Simulation summary

When ruthenium monosilicide (space group Pm-3m) (under a constant hydrostatic pressure of 4 GPa, in tension along [111], other stresses relaxed, stress and strain counted from the hydrostatic state) is calculated with DFT-r2SCAN (remark: past the first instability in r2SCAN), the lateral strain in the [1-10] direction at 10% elongation is -2.9 %, the lateral strain in the [1-10] direction at 12.5% elongation is -3.5 %, the lateral strain in the [1-10] direction at 15% elongation is -4.0 %, the lateral strain in the [1-10] direction at 17.5% elongation is -4.6 %, the lateral strain in the [1-10] direction at 20% elongation is -5.2 % and the lateral strain in the [1-10] direction at 22.5% elongation is -5.7 %.

We ran harmonic transition-state theory on r2SCAN+rVV10//rev-vdW-DF2 on the reaction RhCp(CO)2* → RhCp(CO)* + CO* on Rh(211) (remark: the same calculation in rev-vdW-DF2 missed its lab check on barriers; an adsorbate's ring lies on the surface, and has nearly left its metal; the path may not begin at the reactant's pose; it probably has a faster way to split; the slab's lower magnetic state isn't used) and found that its log10 of the site-normalized backward rate constant in s⁻¹ at unit coverages, 300 °C is 8.7.

We ran HSE06 on r2SCAN geometries on an O atom (bonded to 1 Ga and 2 Zn; 3.22 Å from the defect) at interstitial H (charge -1; as a hydroxyl; nearest metals Ga at 2.4 Å, Ga at 2.5 Å, Zn at 2.8 Å, Ga at 2.8 Å and Zn at 3.3 Å) in amorphous Ga-Zn-O with Ga:Zn = 1:2 (remark: such values missed their lab check; a learned potential made the glass; it may ionize in a larger cell; metals trap two of the electrons, and in HSE06 such forms are almost never as stable as charge +1; includes a lasting rearrangement of the glass) and found that its ¹⁷O quadrupole coupling C_Q (eQV_zz/h) is 4.96 MHz.

We ran DFT-HSE06 on isolated scandium adatom on an unsupported 2H-MoSe₂ monolayer (remark: the same atoms are lower as another defect; not checked against measurements) and found that its binding energy of the free neutral atom to the sheet (positive if bound) is 1.20 eV.

We ran RPBE on an ordered alloy with Ti on 1 of 16 Ru sites in Ru (space group P63/mmc) (neutral Ru15Ti cell of symmetry P-6m2, in tension along [0001], other stresses relaxed) (remark: not checked against measurements; earlier instabilities weren't tested; the pure host has one before its peak) and found that its ideal tensile strength (first maximum of the true stress) is 32.7 GPa, its ε_eng at peak tensile stress is 12.5 % and its change in ideal tensile strength relative to the pure host is -18.0 %.

When a PKA on the Sb sublattice of aluminum antimonide (space group F-43m) (bonded to 4 Al, 144-atom cell at 0 K, kicked along [0.32 -0.48 1], 26° from pointing at a bonded neighbour, on a line that passes 1.2 Å from the Al atom 2.4 Å ahead, one trajectory after a recoil of 14.3 eV) is calculated with PBEsol on r2SCAN geometries (remark: not checked against measurements), the stored energy of the relaxed damage is 3.81 eV.

We ran r2SCAN with a full core hole on an O atom (neighbours Ga at 1.83 Å (which has 4 O), Ga at 1.85 Å (4 O), Zn at 1.96 Å (4 O)) in amorphous mixed oxide of indium, gallium and zinc in the atomic proportions 1:3:2 (defect-free, quenched sample 7, 1 eV broadening, energy scale calibrated to ZnO's measured peak) (remark: not checked against measurements; a learned potential made the glass) and found that its cross section at the 1st of 2 maxima in the O K-edge NEXAFS spectrum is 1.29 Mb and its O K-edge XANES peak height (absolute cross section, 2nd of 2 peaks) is 0.92 Mb.

When Sr-Ti co-doped wurtzite GaN with 25% Sr and 25% Ti on the cation sites (stress-free, one quasi-random Ga24Sr12Ti12N48 cell) is calculated with DFT-PBEsol (remark: the same calculation in r2SCAN+rVV10 missed its lab check), the ordinary component of the high-frequency dielectric tensor, E ⊥ c is 6.97 and the optical dielectric constant along the c-axis is 6.94.

We ran optB88-vdW on rev-vdW-DF2 geometries on an ordered monolayer of the sulfonic acid C8H18O3S (R-SO3H → RSO3* + ½ H2, R = octyl) on bare Ta(110) (4.35 molecules per nm², 1 per cell) (remark: not checked against measurements; noisy by about 0.05 eV) and found that its work function Φ of the uncoated substrate is 4.99 eV.

We ran rev-vdW-DF2 on CH₃O adsorbed on Ir(211) precovered with 1.6 hfac per nm² (1.82 nm² cell, hfac: hexafluoroacetylacetonate) and found that its net atoms-in-molecules (AIM) charge of the adsorbate is -0.36 e, its work-function difference between the surface with and without the adsorbate is -0.29 eV and its highest harmonic vibrational frequency of the adsorbate is 3029 cm^-1.

We ran DFT-r2SCAN on an O atom (bonded to 1 In and 2 Ga; 3.91 Å from the defect) at an O vacancy (charge 0; the missing O was bonded to 1 In and 2 Ga; nearest metals Ga at 1.5 Å, In at 1.8 Å, Ga at 2.3 Å, Ga at 3.2 Å and Ga at 3.4 Å) in amorphous In-Ga-O with In:Ga = 1:5 (remark: not checked against measurements; a learned potential made the glass; with the core hole its sign may differ) and found that its O 1s binding energy shift in the initial-state approximation, relative to the O mean in the pristine film is 0.10 eV and its defect-induced initial-state shift in the O 1s binding energy of the same atom is -0.03 eV.

When the aqueous oxidation of the Ge-Ge bond of GeH-Ge at a corner of a ten-atom cage cut from germanium and capped with H, as on a (111) face (a cluster model of germanium) by HO2⁻ (3 further explicit waters, etchant at 1 mol/L, an alternative to the lowest path found, one-step oxidation) is calculated with PBE0-D3(BJ)/SMD//B3LYP-D4 (remark: this method missed its lab check; ωB97M-V's barriers for Ge and SiGe are far above those from measured etch rates), the ΔG‡ at 25 °C (maximum rise in G from the reactants or any prior minimum) is 112.1 kJ/mol.